1. InGaZnO$_4$ in the amorphous state, In atom (neighbours O at 2.09, 2.10, 2.14 and 2.45 Å; H at 1.79 Å; nearest metal Ga at 3.14 Å; 1.79 Å from the defect) at interstitial H (charge -1; as H on metal; nearest metals In at 1.8 Å, Zn at 2.0 Å, Ga at 2.9 Å, Ga at 3.0 Å and Ga at 3.2 Å): r2SCAN (remark: such values missed their lab check, which had only other elements; a learned potential made the glass; usually not the lowest form at this charge; includes a lasting rearrangement of the glass) ¹¹⁵In NMR quadrupolar coupling parameter C_Q -284 MHz, EFG tensor asymmetry 0.47